At the r2SCAN level, Fe2YO (Imma) (-0.5% uniaxial strain along [010]) shows a net magnetic moment μ of 0.03 μ_B/atom.
At the PBEsol level, BaSrScFeO6 (F-43m, #216) shows a net magnetic moment μ of 0.30 μ_B/atom.
According to BEEF-vdW, Cu3MnSe2S2 (Cmm2) has a net magnetic moment μ of 0.25 μ_B/atom.
According to PBEsol, Sr3LaRuZnO8 (Amm2, #38) (+1.6% biaxial strain in the (100) plane) has a net magnetic moment μ of 0.21 μ_B/atom.
According to MS1, MoRuIrO6 (P3m1, #156) (-3.6% biaxial strain in the (0001) plane) (remark: doubtful: the cells may be in different spin or electronic states, so their differences needn't come from the stated change) has a net magnetic moment μ of 0.11 μ_B/atom.
At the MS-B86bl level, Mo3VS8 (P-6m2, #187) (+1.5% biaxial strain in the (0001) plane, other dimensions held) shows a net magnetic moment μ of 0.08 μ_B/atom.
At the HSE06 level, CrCd3 (Pm-3m, #221) (remark: not the ground state) shows a net magnetic moment μ of 1.10 μ_B/atom.
According to r2SCAN, WCo5 (Cmmm, #65) has a net magnetic moment μ of 1.01 μ_B/atom.
At the PBEsol level, CaIrO3-type Fe2O3 (-1.6% biaxial strain in the (001) plane) shows a net magnetic moment μ of 1.19 μ_B/atom. In the lab, unstrained Fe2O3 (γ, defect spinel, Fd-3m) shows a saturation moment per atom of 0.5 μB.
According to r2SCAN, Fe3CoSi4 (R3, #146) has a net magnetic moment μ of 0.40 μ_B/atom.
At the PBEsol+SOC level, NpSn3 (P4/mmm, #123) shows a net magnetic moment μ of 0.00 μ_B/atom.
According to MGGAC, BaCuNiF6 (C2, #5) has a net magnetic moment μ of 0.33 μ_B/atom.
According to PBEsol, FeNi2Te4 (C2/m, #12) (-0.5% biaxial strain in the (100) plane) has a net magnetic moment μ of 0.03 μ_B/atom.
At the HSE06 level, GdY3Cu2O8 (Amm2, #38) (+2% uniaxial strain along [010]) (remark: doubtful) shows a net magnetic moment μ of 0.50 μ_B/atom.
At the LDA level, Rb4IrO4 (C2/m) shows a net magnetic moment μ of 0.33 μ_B/atom.
At the PBEsol level, MnNi3Pd (I4mm) shows a net magnetic moment μ of 0.89 μ_B/atom.